Formula & Space group & Case & Functional & Result \\
\hline
hafnium telluride (HfTe2) & P-3m1 & - & PBEsol & D(E) averaged from about 0.2 eV below to about 0.2 eV above E_F 0.296 states/eV per atom; ⟨v_F⟩ 5.290 10⁵ m/s \\
sodium molybdenum oxide (NaMoO2) & R-3m & (11-20) slab, 8.5 Å film & PBEsol & D(E) averaged from about 0.2 eV below to about 0.2 eV above E_F 0.367 states/eV per atom \\
ZrSeTe & P3m1 & - & optB88-vdW & D(E) averaged from about 0.2 eV below to about 0.2 eV above E_F 0.246 states/eV per atom; ⟨v_F⟩ 4.169 10⁵ m/s \\
niobium nickel silicide (NbNiSi) & F-43m & (110) slab, 9.9 Å film & optB88-vdW & D(E) averaged from about 0.2 eV below to about 0.2 eV above E_F 0.451 states/eV per atom \\